Sc5Sb4Se (Immm) by r2SCAN → ΔE_f -1.3 eV/atom
Cu2CdSnSeS3 (Cm) by HSE06 → calculated minimum direct band gap 1.08 eV, theoretical density 4.96 g/cm3, energy above the convex hull of competing phases 3 meV per atom
TiNb5C4 (C2/m) by r2SCAN with the coupling to phonons → Sommerfeld coefficient γ (r2SCAN, SOC-corrected where applicable) 11.71 mJ/(mol K²)
K6MgO4 (P63mc) by r2SCAN+rVV10 → bulk modulus B 42 GPa
AgZnGaSe3 (Cm) by r2SCAN+rVV10 → theoretical density 5.58 g/cm3, energy above the convex hull of competing phases 21 meV per atom, atomization energy per atom 3.26 eV/atom
BaPd4Bi2 (I4/mcm) by r2SCAN → theoretical density 10.35 g/cm3, energy above the convex hull of competing phases 13 meV per atom, atomization energy per atom 3.79 eV/atom, total DOS at the Fermi energy 0.57 per eV per atom
CsCl-type YS by r2SCAN → ΔE_f -1.9 eV/atom
Li4TeO5 (P-1) by DD-r2SCANH with spin-orbit coupling → calculated VBM–CBM gap 6.7 eV